Computed values

N₂H₄ adsorbate on β-phase Si₃N₄(0001) with 6.0 F and 6.0 NH per nm², 0.67 intact molecules per nm² / r2SCAN+rVV10 / shortest donor-H-to-acceptor distance in N-H···N hydrogen bonds from the surface: 1.95 Å / largest Δr(N–N) upon adsorption: -0.003 Å / largest change in N–H bond distance upon adsorption: 0.002 Å
adsorbate-free Ru(0001), O atom (bonded to 3 Ru of the surface) of adsorbed atomic O, areal coverage of 0.99 per square nanometer / RPBE ΔSCF on r2SCAN+rVV10 geometries / O 1s BE (vs. EF, one-point calibration to experiment): 530.43 eV
monoclinic Hf₀.₅Zr₀.₅O₂, space group P21/c, doped with bismuth (12.5% of cation sites) and containing 3.12% compensating oxygen vacancies, σ = 0, single SQS configuration, Hf₁₄Zr₁₄Bi₄O₆₂ / r2SCAN+rVV10 (remark: not checked against measurements) / K_VRH: 175 GPa / Hill-averaged shear modulus: 79 GPa
amorphous 3:1:2 indium-gallium-zinc oxide, O atom (neighbours Ga at 1.83 Å (which has 4 O), Zn at 1.98 Å (4 O), In at 2.16 Å (5 O), In at 2.57 Å (5 O); 3.87 Å from the defect) at an O vacancy (charge +2; the missing O was bonded to 3 In and 1 Zn; nearest metals Zn at 1.9 Å, In at 2.3 Å, In at 2.4 Å, In at 2.6 Å and In at 3.4 Å) / HSE06 on r2SCAN geometries (remark: such values missed their lab check; a learned potential made the glass; includes a lasting rearrangement of the glass) / oxygen-17 quadrupolar coupling C_Q: -3.94 MHz / asymmetry parameter of the nuclear quadrupole interaction: 0.49
dissociation of adsorbed CH₂CC into CHCC* and H* on Si-terminated CoSi₂(111) / RPBE//rev-vdW-DF2 (remark: not checked against measurements) / reaction energy with each species adsorbed separately: 0.43 eV
Si-Br cleavage by OH⁻(aq) in SiH₃-Br, adduct-free direct pathway, 1 M etchant, 3 added explicit waters / ωB97M-V/SMD//B3LYP-D4 (remark: this method missed its lab check) / ΔEel(separated reactants → reactant complex): -16.6 kJ/mol / electronic energy change from the isolated reactants to the product complex: -173.2 kJ/mol
surface reaction MoO₂F₂_ads → MoO₂F_ads + F_ads on single-crystal Mo(110) / r2SCAN+rVV10//rev-vdW-DF2 (remark: the same calculation in rev-vdW-DF2 missed its lab check; the saddle has no imaginary mode on a rigid slab; it probably has a faster way to split) / ETS − EIS, with the adsorbed reactant as initial state: 0.43 eV / TS energy vs. gas-phase reactant: -4.11 eV
clean (100) surface of TiN, benzenethiol adsorbed, lateral cell area 1.16 nm², under 10 Pa of gas / transition-state theory on rev-vdW-DF2//r2SCAN+rVV10 (remark: not checked against measurements) / log₁₀ of the equilibrium fractional surface coverage of the undissociated molecule at 250 °C, reactions excluded: -4.1
gaseous RuMeCl2, name: dichloro(methyl)ruthenium / ωB97M-V//ωB97X-D3(BJ) / Ru 4d character of the orbital vacated on vertical ionization: 93 % / rms radius of the orbital vacated by ionization without geometry relaxation: 1.2 Å
GaInZnO₄ in R3m, H_O, ordered structure, O site coordinated by 1 Ga and 3 Zn, +1 charge state, electron-phonon scattering neglected, defect concentration 1×10²⁰ cm⁻³ / r2SCAN + T-matrix and Boltzmann transport (remark: this method missed its lab check on dopants that give free carriers; the defect's scattering is probably a little low; the real, disordered material conducts heat much less well) / ⟨τph-def⁻¹⟩ at 0.5 THz (IFC perturbation only): 0.012 ns⁻¹ / ⟨τph-def⁻¹⟩ at 1 THz (IFC perturbation only): 0.20 ns⁻¹ / ⟨τph-def⁻¹⟩ at 1.5 THz (IFC perturbation only): 1.4 ns⁻¹ / ⟨τph-def⁻¹⟩ at 2 THz (IFC perturbation only): 15 ns⁻¹ / ⟨τph-def⁻¹⟩ at 3 THz (IFC perturbation only): 68 ns⁻¹ / ⟨τph-def⁻¹⟩ at 4 THz (IFC perturbation only): 56 ns⁻¹
SiMe3(OEt) adsorbed on bare Co(0001), coverage 0.68 per nm², intact / rev-vdW-DF2 (remark: the same calculation in r2SCAN+rVV10 missed its lab check) / energy of adsorption, negative when adsorption is favorable: -0.71 eV
gaseous Mg(OH)(OEt), name: ethoxo(hydroxo)magnesium / binary-encounter-Bethe (BEB) theory on Hartree-Fock orbitals with an ωB97M-V threshold (remark: not checked against measurements) / Maxwellian electron-impact ionization rate coefficient at Te = 2 eV: 3.1e-16 m³/s / Maxwellian electron-impact ionization rate coefficient at Te = 3 eV: 2.4e-15 m³/s / Maxwellian electron-impact ionization rate coefficient at Te = 5 eV: 1.5e-14 m³/s / Maxwellian electron-impact ionization rate coefficient at Te = 10 eV: 7.8e-14 m³/s
As grain boundary diffusion along the Σ9 (221)[1-10] symmetric tilt boundary in fcc Cu / DFT-PBEsol (remark: the same calculation in r2SCAN missed its lab check) / energy of the segregated solute minus that at its most stable site in bulk Cu: -0.41 eV
amorphous ternary oxide containing indium and zinc in a mole ratio of 1 to 1, In atom (neighbours O at 2.16, 2.22, 2.22, 2.25, 2.26 and 2.28 Å; nearest metal Zn at 2.89 Å; 4.84 Å from the defect) at an O vacancy (charge +1; the missing O was bonded to 1 In and 2 Zn; nearest metals Zn at 1.7 Å, Zn at 2.0 Å, In at 2.4 Å, In at 3.4 Å and Zn at 3.6 Å) / HSE06 on r2SCAN geometries (remark: not checked against measurements; a learned potential made the glass; the structure isn't a minimum in HSE06; it may ionize in a larger cell; this method's Ga and In couplings were 30 to 70% too small in two measured radicals; the isotropic part lacks core polarization; this form is never the stable one in HSE06) / isotropic hyperfine interaction with the indium-115 nucleus: 112 MHz / smallest-magnitude eigenvalue of the In-115 hyperfine matrix: 111 MHz / ¹¹⁵In A-tensor principal value (middle by absolute value): 111 MHz / ¹¹⁵In HFCC (largest-magnitude principal component): 114 MHz
added indium atom in amorphous SiO₂ with OH/Si = 1/6, net charge +3, Fermi energy at midgap, cell average over ground-state sites / DFT (r2SCAN) (remark: not checked against measurements; the glass is a bond-switching model; the glass settled further in some cells) / solution energy relative to bulk In: 5.83 eV / solution energy relative to a free In atom: 3.44 eV
antipolar orthorhombic Pbca Hf₀.₅Zr₀.₅O₂ with cation fractions of 6.25% indium and 6.25% tantalum, σ = 0, single SQS configuration, Hf₁₄Zr₁₄In₂Ta₂O₆₄ / r2SCAN+rVV10 / mean Bader charge on In atoms: 2.04 e / mean Bader charge on Hf atoms: 2.73 e / mean Bader charge on Zr atoms: 2.69 e / mean Bader charge on Ta atoms: 3.04 e / mean Bader charge on O atoms: -1.34 e
ZrO₂ in Pca2₁, Fᵢ / hybrid DFT (HSE06) (remark: this charge state isn't settled) / nearest-neighbour F–Zr distance, charge state +3: 2.14 Å
an O vacancy with added F near the interface of amorphous Al2O3 on amorphous InGaZnO4, 1.5 Å into the amorphous InGaZnO4 from interface 1 / DFT (r2SCAN) (remark: one site in one model; a nearby site is lower; a lower state of another sort isn't counted; a lower structure may be missing; includes a wider rearrangement of the stack; not checked against measurements) / E_bind (> 0 if bound) relative to interstitial F 6.3 Å into amorphous InGaZnO₄, EF at CBM (a-InGaZnO₄): 1.92 eV
diamond cubic Si in Fd-3m, Ru on Si's site, neutral, 1e20 defects/cm³, 300 K, relaxation-time approximation / HSE06 (partly with r2SCAN force constants) + T-matrix and Boltzmann transport (remark: the same calculation in r2SCAN missed its lab check; from a small supercell, whose images affect the defect strongly) / frequency below which phonons carry 50% of the heat: 1.5 THz / MFP at the 50% point of the phonon thermal conductivity accumulation function: 1400 nm
(111) surface of β-PbF₂, reaction Pb* + F* + Hhfac(g) → Pb(hfac)* + HF(g) at a top Pb atom (originally bonded to 7 F), in-plane supercell area: 1.35 nm2 / RPBE//r2SCAN+rVV10 (remark: not checked against measurements) / energy change on ligand uptake: 1.38 eV
an intermediate of the gas-phase ligand exchange TaI5 + AlH(CH3)2 → TaHI4 + Al(CH3)2I, singlet, with both the old and the new bonds / ωB97M-V//ωB97X-D3(BJ) (remark: not checked against measurements) / enthalpy relative to the separated reactants at 298 K: -140.8 kJ/mol
Ti_Mo–V_S complex in free-standing monolayer 2H-MoS₂ / hybrid DFT (HSE06) (remark: a lower bound, as the guest's own compounds aren't counted; not checked against measurements) / formation enthalpy of the neutral defect, ΔHf(q = 0), Mo-rich, Ti chemical potential set by hcp Ti: 0.87 eV / formation enthalpy of the neutral defect, ΔHf(q = 0), S-rich, Ti chemical potential set by hcp Ti: -0.59 eV
a free-standing (110) film of 8 cation layers cut from monoclinic (P21/c) Hf0.5Zr0.5O2, Hf and Zr in alternate planes, bare / r2SCAN+rVV10 (remark: the same calculation in HSE06 missed its lab check; the k-mesh can miss a band edge) / ionisation potential from the bulk valence band maximum at the higher-vacuum-level face: 6.16 eV / depth of the bulk valence band maximum below the lower of the two surface vacuum levels: 6.11 eV
gas-phase reaction Ni(CO)3(SMe2) → Ni(CO)2(SMe2) + CO / r2SCAN-D4//PBE0-D3(BJ) (remark: this method missed its lab check) / bond dissociation enthalpy at 298 K: 135.3 kJ/mol
monoclinic HfO₂ in P2₁/c, Zr_Hf, under the most favourable growth conditions for the dopant, Δμ_Zr = -0.41 eV and Δμ_Hf = -0.57 eV relative to the elemental phases / r2SCAN with HSE06 band edges (remark: not checked against measurements) / energy of formation for net charge 0 with the electron chemical potential at the VBM: 0.01 eV / energy of formation for net charge -1 with the electron chemical potential at the VBM: 5.39 eV / energy of formation for net charge -2 with the electron chemical potential at the VBM: 11.02 eV / E_form (EF at midgap): 0.01 eV
isolated Sn⁰–Sb⁰ atom pair, lowest state found, classical two-body scattering using the repulsive portion of V(R), COM collision energy / scalar-relativistic r2SCAN (remark: not checked against measurements) / momentum-transfer cross section at 100 eV: 5.54 Å² / momentum-transfer cross section at 300 eV: 3.63 Å² / momentum-transfer cross section at 1000 eV: 2.08 Å² / momentum-transfer cross section at 3000 eV: 1.12 Å²
Si monovacancy near the SiO₂/Si(001) interface (model 3), 0.6 Å into the Si from interface 2, at a site bonded to 2 O + 2 Si / HISS (remark: one site in one model; shallow levels aren't counted; includes a wider rearrangement of the stack) / preferred charge state for a Fermi level at the Si valence-band edge: 1 e / stable charge q with the Fermi energy at the bottom of the Si conduction band: 0.00 e
isolated Kr⁰–Te⁰ atom pair, lowest-energy state found, with respect to the isolated atoms / scalar-relativistic Hartree-Fock (remark: not checked against measurements) / pair potential V(r) at r = 1.3 Å: 78.58 eV / pair potential V(r) at r = 1.4 Å: 54.95 eV / pair potential V(r) at r = 1.5 Å: 38.40 eV / pair potential V(r) at r = 1.6 Å: 26.85 eV / pair potential V(r) at r = 1.8 Å: 13.31 eV / pair potential V(r) at r = 2 Å: 6.938 eV
reactant complex of the gas-phase protolysis WOCl4 + (CH3)2NNH2 → WO(CH3N(CH3)NH)Cl3 + HCl, total electron spin 0 / PBE0-D3(BJ)//ωB97X-D3(BJ) (remark: not checked against measurements) / enthalpy relative to the separated reactants at 298 K: -89.1 kJ/mol
the reaction CH3C(CH2)CH2* → CH3C(CH)CH2* + H* on Al/Rh-terminated RhAl(110) / harmonic transition-state theory on r2SCAN+rVV10//rev-vdW-DF2 (remark: the same calculation in rev-vdW-DF2 missed its lab check on barriers) / log10 of the forward rate constant in s⁻¹ at 200 °C: 6.1 / log10 of the forward rate constant in s⁻¹ at 300 °C: 7.3 / log10 of the forward rate constant in s⁻¹ at 400 °C: 8.2 / common logarithm of the rate constant of the back reaction in s⁻¹ per site, at 300 °C and unit coverages: 8.0
amorphous In-Ga-Zn oxide (In:Ga:Zn = 3:1:1), Ga atom (bonded to 4 O at 1.84 to 1.90 Å), defect-free, quenched sample 4 / r2SCAN with semicore states (remark: such values missed their lab check; a learned potential made the glass) / nuclear quadrupole coupling constant C_Q of ⁷¹Ga: -15.8 MHz
C54 TiSi2(001) / 4 atomic planes of hcp Ti(0001) / C54 TiSi2(001) junction, stack order bottom-up, domain matching of 7:19:7 surface cells, strains within 1.2%, in-plane rotations of close-packed directions of 11° and 11° across successive interfaces, axis convention a < b < c / DFT (r2SCAN) (remark: an idealized interface; a lower structure may exist) / interlayer spacing (between the Ti and the upper TiSi2): 2.15 Å / minimum interatomic distance d_min(Ti–Si) between Ti and the upper TiSi₂ slab: 2.49 Å / shortest Ti-Ti distance (between the Ti and the upper TiSi2): 2.62 Å